Q: What does HSE06 on r²SCAN geometries give for a Ga atom (bonded to 4 O; 2.92 Å from the defect) at an O vacancy (charge 0; the missing O was bonded to 2 In and 1 Ga; nearest metals In at 1.0 Å, In at 2.2 Å, Ga at 2.9 Å, Ga at 3.4 Å and Zn at 3.7 Å) in non-crystalline InGaZnO4 formed by cooling at 270 kelvin per picosecond (remark: such values missed their lab check; a learned potential made the glass; the structure isn't a minimum in HSE06)?
A: The C_Q (e²qQ/h) of ⁷¹Ga is 28.5 MHz.